[r²SCAN+rVV10] CuZn2InSe4 (space group I-42m): maximum acousto-optical figure of merit n⁶p²/(ρv³) for longitudinal sound waves = 35.97 10⁻¹⁵ s³/kg, max. Brillouin FOM (n⁷p²/ρv) = 296.1 10⁻⁹ m² s/kg, pressure derivative of the average refractive index (dn/dP) = -13.83 10⁻³ per GPa, maximum stress-optic coefficient = 27.92 per TPa
[r²SCAN with the gap of HSE06, with independent particles] MgAl₂GeN₄ (space group Pmn2₁, No. 31): n_max at 450 nm = 2.13